Simulation summary

| Compound | Symmetry | Functional | Result |
|---|---|---|---|
| Ho3GaS6 | Cmc21, orthorhombic | r2SCAN shifted to the HSE06 gap | refractive index along the a axis at 589 nm 2.57; refractive index nb at 589 nm 2.51; refractive index at 589 nm for light polarized along c 2.57 |
| indium monotelluride | C2/m, monoclinic | r2SCAN+rVV10 shifted to the HSE06 gap | refractive index at 589 nm for light polarized along c 3.91; refractive index nb at 589 nm 4.48; refractive index at 589 nm normal to the bc plane 5.76 |
| Pb6O4(BO3)(NO3) | Pmmn | r2SCAN+rVV10 shifted to the HSE06 gap | refractive index along the a axis at 589 nm 2.11; refractive index nb at 589 nm 2.27; refractive index at 589 nm for light polarized along c 2.23 |
| Cs2Sc2HfSe6 | C2/m, monoclinic | r2SCAN+rVV10 shifted to the HSE06 gap | n(589 nm, E ⊥ ab) 2.45; refractive index along the a axis at 589 nm 2.80; refractive index nb at 589 nm 2.80 |